reaction ZrCp2Cl2* → Zr(cyclo[CCHCHCHCH])CpCl2* + H* on Al-terminated D023-ZrAl3(110) by harmonic transition-state theory on optB88-vdW//rev-vdW-DF2 (remark: the same calculation in rev-vdW-DF2 missed its lab check on barriers) => log10 of the forward rate constant in s⁻¹ at 200 °C 4.8, log10 of the forward rate constant in s⁻¹ at 300 °C 6.1, log10 of the forward rate constant in s⁻¹ at 400 °C 7.1, base-10 logarithm of the per-site reverse rate constant in s⁻¹ at 300 °C and unit coverages 3.3, log10 of the reaction probability per gas-surface collision at 300 °C -2.0
the reaction Si3H8* → SiH3SiHSiH3* + H* on Si-terminated IrSi(011) (axes b < a < c) precovered with 5.1 F per nm², 1.57 nm² cell by harmonic transition-state theory on r2SCAN+rVV10//rev-vdW-DF2 (remark: the same calculation in rev-vdW-DF2 missed its lab check on clean surfaces' barriers; any barrier to entering the layer is left out; the saddle is mainly another motion than the bond's breaking) => base-10 logarithm of the reaction probability per incident gas molecule at 300 °C, if not blocked by the layer 0.0
bare (100) surface of ZrN, ordered monolayer of the amine C8H19N (R-NH2 → RNH2*, R = octyl), surface density 4.77 molecules per nm², 1 in each cell by rev-vdW-DF2 (remark: this kind of calculation missed its lab check; such tilts were far too large) => angle between the chain axis and the surface normal 27 °
O-vacancy defect in an a-Sn-Zn-O film composition of Sn:Zn = 2:1 (atomic) by HSE06 hybrid DFT (remark: a learned potential made the glass; not checked against measurements; the RPA puts such levels lower in energy; some of its traps are shallow in r2SCAN, and may ionise in a larger cell) => SD of the (+2/0) CTL over sites 0.45 eV, standard deviation over sites of the transition level ε(+2/0), including any exothermic hop at each charge 0.45 eV, σ[ε(+2/0)] over sites, both charges kept on one site 0.25 eV